Computed values

melt-quenched amorphous Al33Hf5.8O61.2 was studied in r²SCAN with HSE06's shift (remark: a learned potential made the glass), where its calculated band gap energy by the Tauc method equals 5.966 eV and its refractive index n at λ = 633 nm equals 1.770.